First-principles data

r²SCAN with a full core hole predicts that an O atom (neighbours Ga at 1.87 Å (which has 4 O), Ga at 1.92 Å (5 O), In at 2.09 Å (5 O); 2.91 Å from the defect) at an O vacancy (charge 0; the missing O was bonded to 2 In and 1 Ga; nearest metals In at 1.4 Å, Ga at 1.7 Å, In at 2.2 Å, Ga at 3.7 Å and Ga at 3.7 Å) in glassy InGaZnO4 (1 eV broadening, energies calibrated against the measured ZnO peak) (remark: not checked against measurements; a learned potential made the glass) has a maximum cross-section σ_max of the 1st of 2 O K-edge absorption peaks of 1.20 Mb and a σ_peak (O K-edge, 2nd of 2 peaks) of 0.56 Mb.